Computed values

Calculations on ZrTiNi2Pd2 (space group Cmm2) (2 + 2 superlattice) with r2SCAN yield a mean distance from Pd to its 10 nearest neighbours of 2.749 Å.